{"formula": "Cd5ZnS4Se2", "sg": "P3m1, no. 156", "xc": "B3PW91", "calculated direct gap Eg,dir [eV]": 1.992}
{"formula": "HfTiMnRh", "sg": "P4mm, no. 99", "xc": "HSE06", "cell volume per atom [Å3/atom]": 15}
{"formula": "AsCl2Br", "sg": "P1", "xc": "r2SCAN", "electron band mass [m_e]": 0.77}
{"formula": "CdSnZn2Te4", "sg": "I-4, no. 82", "case": "-1.5% uniaxial strain along [001]", "xc": "LDA", "calculated band gap [eV]": 0.2}